DFT results

- a-InGaZnO₄ obtained at a quenching rate of 270 K ps⁻¹, O atom (bonded to 1 In, 1 Ga and 2 Zn; 2.50 Å from the defect) at an O vacancy holding two H (charge 0; as two H on metals; the missing O was bonded to 2 In and 2 Ga; nearest metals Ga at 1.8 Å, In at 2.1 Å, Ga at 2.4 Å, In at 2.5 Å and In at 3.6 Å): r2SCAN (remark: not checked against measurements; a learned potential made the glass; with the core hole its sign may differ) initial-state O 1s core-level shift (CLS) from the mean O binding energy in the defect-free film 0.25 eV, defect-induced initial-state shift in the O 1s binding energy of the same atom 0.48 eV